DFT results

formula  symmetry  case  method  result
InGaSe2  P-3m1, No. 164  2D sheet, 1 layer  PBE+D3(BJ)  energy of cleavage 0.3 J m-2
Ge2SiN4(010) surface  P2_1/m, No. 11  7.6 Å film  HSE06@PBE  electron affinity χ 4.6 eV